{"formula": "Mg3Si9B36C", "sg": "R3m, #160", "xc": "DFT (r2SCAN)", "shortest B–C distance [Å]": 1.62, "nearest-neighbour B–B distance [Å]": 1.71, "shortest Si–C distance [Å]": 1.82, "shortest Si–B distance [Å]": 1.94, "nearest-neighbour Si–Si distance [Å]": 2.35, "shortest Mg–B distance [Å]": 2.67}
{"formula": "La2Mn2Si2N", "sg": "C2/m, #12", "xc": "DFT (r2SCAN)", "shortest Mn–N distance [Å]": 1.93, "shortest Mn–Si distance [Å]": 2.52, "shortest La–N distance [Å]": 2.68}
{"formula": "KSH (potassium bisulfide)", "sg": "P2_1/m, #11", "xc": "DFT (r2SCAN)", "shortest H–S distance [Å]": 1.35, "shortest K–S distance [Å]": 3.25}
{"formula": "Bi2NpO6 (bismuth neptunium oxide)", "sg": "Pnnm, #58", "xc": "r²SCAN+U", "shortest Np–O distance [Å]": 1.84, "shortest Bi–O distance [Å]": 2.15}
{"formula": "Sr2Au4Ge3As", "sg": "P-4m2, #115", "xc": "DFT (r2SCAN)", "shortest Au–Ge distance [Å]": 2.52, "shortest Au–As distance [Å]": 2.67, "shortest Sr–Ge distance [Å]": 3.45}
{"formula": "La-Cu-Al compound LaCu3Al5", "sg": "Cmcm, #63", "xc": "DFT (r2SCAN)", "shortest Cu–Al distance [Å]": 2.39, "shortest La–Cu distance [Å]": 3.32}
{"formula": "Sr3CoRu2O9 (strontium cobalt ruthenium oxide)", "sg": "P-3m1, #164", "xc": "r²SCAN+U", "shortest Ru–O distance [Å]": 1.90, "shortest Co–O distance [Å]": 2.03, "shortest Sr–O distance [Å]": 2.76}
{"formula": "Co-Ni-Pt compound Co6Ni8Pt", "sg": "R-3, #148", "xc": "DFT (r2SCAN)", "shortest Co–Ni distance [Å]": 2.45, "shortest Ni–Pt distance [Å]": 2.49}
{"formula": "Rb6MgBr8 (rubidium magnesium bromide)", "sg": "Fm-3m, #225", "xc": "r²SCAN+rVV10", "shortest Mg–Br distance [Å]": 2.74, "shortest Rb–Br distance [Å]": 3.37}
{"formula": "K3HoOs2O9 (potassium holmium osmium oxide)", "sg": "P-3m1, #164", "xc": "DFT (r2SCAN)", "shortest Os–O distance [Å]": 1.87, "shortest Ho–O distance [Å]": 2.20, "shortest K–O distance [Å]": 2.79}
{"formula": "Zn-Ga-Al compound Zn7Ga12Al", "sg": "R-3, #148", "xc": "DFT (r2SCAN)", "shortest Zn–Ga distance [Å]": 2.53, "shortest Zn–Al distance [Å]": 2.67}
{"formula": "C14H20CaO2", "sg": "Fdd2", "xc": "r²SCAN+rVV10", "shortest H–C distance [Å]": 1.08, "shortest C–O distance [Å]": 1.43, "shortest Ca–O distance [Å]": 2.42}
{"formula": "Cs4Sn3Br10", "sg": "I4/mmm", "xc": "r²SCAN+rVV10", "shortest Sn–Br distance [Å]": 2.88, "shortest Cs–Br distance [Å]": 3.55}
{"formula": "Rb6BaBr8 (rubidium barium bromide)", "sg": "Fm-3m, #225", "xc": "r²SCAN+rVV10", "shortest Ba–Br distance [Å]": 3.20, "shortest Rb–Br distance [Å]": 3.43}
{"formula": "CaCo2Si4O12", "sg": "C2, #5", "xc": "r²SCAN+U", "shortest Si–O distance [Å]": 1.59, "shortest Co–O distance [Å]": 1.89, "shortest Ca–O distance [Å]": 2.36}
{"formula": "Sr-Co-Ga compound SrCo2Ga2", "sg": "I4/mmm, #139", "xc": "DFT (r2SCAN)", "shortest Co–Ga distance [Å]": 2.36, "shortest Sr–Co distance [Å]": 3.32}
{"formula": "PtSb (platinum antimonide)", "sg": "P2_1/m, #11", "xc": "DFT (r2SCAN)", "shortest Pt–Sb distance [Å]": 2.72}
{"formula": "BaAuInGe2", "sg": "I4mm", "xc": "DFT (r2SCAN)", "shortest Au–Ge distance [Å]": 2.64, "shortest Au–In distance [Å]": 2.77, "shortest Ba–Ge distance [Å]": 3.56}
{"formula": "Ca-La-Ni-Sn compound CaLaNi4Sn2", "sg": "P-6m2, #187", "xc": "DFT (r2SCAN)", "shortest Ni–Sn distance [Å]": 2.53, "shortest La–Ni distance [Å]": 2.80, "shortest Ca–Ni distance [Å]": 2.85}
{"formula": "Rb2LiYCl6", "sg": "P21/c", "xc": "r²SCAN+rVV10", "shortest Li–Cl distance [Å]": 2.54, "shortest Y–Cl distance [Å]": 2.62, "shortest Rb–Cl distance [Å]": 3.34}
{"formula": "CuAg14Ge (copper silver germanide)", "sg": "Amm2, #38", "xc": "DFT (r2SCAN)", "shortest Cu–Ag distance [Å]": 2.82, "shortest Ag–Ge distance [Å]": 2.83, "nearest-neighbour Ag–Ag distance [Å]": 2.86}
{"formula": "Y-Ir-In compound Y8IrIn2", "sg": "C2/m, #12", "xc": "DFT (r2SCAN)", "shortest Y–Ir distance [Å]": 2.83, "shortest Y–In distance [Å]": 3.13}
{"formula": "Fe-Pd-Ga compound Fe2Pd6Ga", "sg": "Fmmm, #69", "xc": "DFT (r2SCAN)", "shortest Fe–Pd distance [Å]": 2.57, "shortest Pd–Ga distance [Å]": 2.58}
{"formula": "Zr3N4 (zirconium(IV) nitride)", "sg": "Fd-3m, #227", "xc": "DFT (r2SCAN)", "shortest Zr–N distance [Å]": 2.10}
{"formula": "Li2SbBr6", "sg": "Pnnm, #58", "xc": "r²SCAN+rVV10", "shortest Li–Br distance [Å]": 2.66, "shortest Sb–Br distance [Å]": 2.69}
{"formula": "C16H17ClN2O3", "sg": "P-1", "xc": "r²SCAN+rVV10", "shortest C–Cl distance [Å]": 1.73}
{"formula": "LaCuAsO", "sg": "P4/nmm", "xc": "DFT (r2SCAN)", "shortest La–O distance [Å]": 2.38, "shortest Cu–As distance [Å]": 2.43}
{"formula": "V4InGeC2", "sg": "P-6m2", "xc": "DFT (r2SCAN)", "shortest V–C distance [Å]": 2.02, "shortest V–Ge distance [Å]": 2.60, "shortest V–In distance [Å]": 2.90}
{"formula": "Ti2ZnB2 (titanium zinc boride)", "sg": "Cmmm, #65", "xc": "DFT (r2SCAN)", "nearest-neighbour B–B distance [Å]": 1.74, "shortest Ti–B distance [Å]": 2.32, "shortest Zn–B distance [Å]": 2.40}
{"formula": "Ti2SnS4 (titanium tin sulfide)", "sg": "C2/m, #12", "xc": "DFT (r2SCAN)", "shortest Ti–S distance [Å]": 2.43, "shortest Sn–S distance [Å]": 2.83}
{"formula": "Li2Ag(CO3)2", "sg": "P-1, #2", "xc": "DFT (r2SCAN)", "shortest C–O distance [Å]": 1.27, "shortest Li–O distance [Å]": 1.91, "shortest Ag–O distance [Å]": 2.16}
{"formula": "K2Ca3Cl8", "sg": "C2/m", "xc": "r²SCAN+rVV10", "shortest Ca–Cl distance [Å]": 2.69, "shortest K–Cl distance [Å]": 3.07}